{"compound": "C14H14PtO16", "space_group": "P-1", "method": "DD-r²SCANH", "computed minimum vertical band gap [eV]": 4.478}
{"compound": "PbSrPCl", "space_group": "Pmm2", "method": "HISS", "computed minimum vertical band gap [eV]": 1.940, "median optical transition energy [eV]": 4.607}